First-principles data

crystal & space group & case & method & remark & result \\
\hline
Ba2CaF6 & Immm & (010) surface, 8.9 Å film & PET-MAD-S 1.6 (machine-learned potential) & - & surface energy per unit area 1.42 J/m2 \\
YbTlS$_2$ & R$\bar{3}$m, rhombohedral & neutral H interstitial (H$_\text{i}$), 28-atom cell, from the pure elements & r2SCAN & - & ΔE$_f$ 1.90 eV \\
Mg2ZnV2O8 & C2/m & - & r2SCAN+D3(BJ)-ATM & - & E$_f$ -2.61 eV per atom \\
In$_3$NSb$_2$(100) surface & I$\bar{4}$m2, tetragonal & 8.4 Å film & HISS+SOC & doubtful: it includes the strain energy of another functional's geometry & surface energy per unit area 0.31 J/m2 \\